Calculations on InSbSi$_2$Te$_6$ (R3) with DFT-HSE06 yield a computed energy band gap of 1.0 eV.